compound & functional & remark & nearest Ru neighbor distance at the minimum-energy binding site [Å] & height above the topmost atom of the clean surface at the most stable adsorption site [Å] & Bader charge at the preferred adsorption site [e] & unsigned Hirshfeld spin moment of the adatom in its ground-state adsorption site [Bohr magnetons] \\
\hline
single Co adatom on the Ru(0001) surface whose outermost layer is one-quarter Ni & r2SCAN+rVV10 & the added element's arrangement is assumed & 2.40 & 1.75 & 0.19 & 2.21 \\